With rev-vdW-DF2, we obtain for cyclo[C(CH2O)CHCHCHCH]* + * → cyclo[C(CHO)CHCHCHCH]* + H* over Ir(100) (remark: not checked against measurements) a reaction energy at infinite separation of the adsorbed species of -0.05 eV.
With optB88-vdW//rev-vdW-DF2, we obtain for N2H4* → NH2NH* + H* on Rh(211) precovered with 5.6 Cl/nm² (1.07 nm² surface supercell) (remark: not checked against measurements) a reaction energy at infinite separation of the adsorbed species of 0.31 eV.
Calculations on the reaction Ni(EtCp)2* → Ni(cyclo[C(CHCH3)CHCHCHCH])(EtCp)* + H* on Al-terminated NiAl(100) with RPBE//rev-vdW-DF2 (remark: this method puts whole depositions too far uphill; a bond is so stretched that an adsorbate may be little more than its pieces) yield a reaction energy at infinite separation of the adsorbed species of -2.22 eV.
Calculations on the etch step (*N)Si(OH)3 + H2O(g) → *NH + Si(OH)4(g) (H2O breaking the last Si-N back bond; once the site has reacted with 2 H2O) on amorphous Si3N4 surface terminated with 4.3 NH2 and 4.3 NH per nm² (four-coordinate Si site, Si-O = 1.63/1.64/1.64 Å and Si-N = 1.71 Å in the initial state, 1.71 Å bond dissociates, 1.16 nm² periodic cell) with RPBE//r2SCAN+rVV10 (remark: not checked against measurements; its edge-sharing tetrahedra may be unusually reactive; one patch of a glass that a learned potential made; one site of one small amorphous model; the surface is metastable, as it has a lower form) yield an E_rxn (non-interacting products minus non-interacting reactants) of -0.01 eV, a final-state energy relative to the separated reactants (products still adsorbed) of 0.01 eV and a desorption energy of the gas-phase product of -0.02 eV.
With optB88-vdW//rev-vdW-DF2, we obtain for the reaction N2H4* → NH2NH* + H* on Ru(0001) precovered with 5.9 Cl per nm² (1.02 nm² cell) (remark: not checked against measurements) a reaction energy at infinite separation of the adsorbed species of 0.06 eV.
With optB88-vdW//rev-vdW-DF2, we obtain for the dissociation of adsorbed CH3C(CH3)NCCHN into adsorbed CH3C(CH2)NCCHN and H on the Co/Si-terminated CoSi2(110) surface (remark: not checked against measurements) a reaction energy at infinite separation of the adsorbed species of 0.42 eV.